{"formula": "Sn7S2Se5", "sg": "C2/m", "xc": "PET-MAD-S 1.6 (machine-learned potential)", "formation energy [eV/atom]": -0.42}
{"formula": "CaZrO3", "sg": "R-3", "xc": "MACE-MPA-0+D3(BJ) (machine-learned potential)", "formation energy [eV/atom]": -3.48, "expt.": "CaZrO3 (Pnma): formation enthalpy = -1765.2 kJ/mol (298 K)"}
{"formula": "Pb2SSe", "sg": "R-3m", "case": "input structure in space group R-3m", "xc": "BLYP", "formation energy [eV/atom]": -0.68}
{"formula": "Nb3Ir", "sg": "Pm-3n", "xc": "optB88-vdW", "remark": "doubtful: it includes the strain energy of another functional's geometry", "formation energy [eV/atom]": -0.41}
{"formula": "Mo4SeTe7", "sg": "P3m1", "xc": "vdW-DF-cx", "remark": "doubtful: it includes the strain energy of another functional's geometry", "formation energy [eV/atom]": -0.28}
{"formula": "MnPtGe", "sg": "P6_3/mmc", "xc": "GGA-PBE", "formation energy [eV/atom]": -0.29}
{"formula": "Re3SnS4Se4", "sg": "Pmm2", "xc": "vdW-DF-cx", "formation energy [eV/atom]": -0.26}
{"formula": "Sr2CrZn4Ge", "sg": "Cmcm", "xc": "GGA-PBE", "formation energy [eV/atom]": -0.14}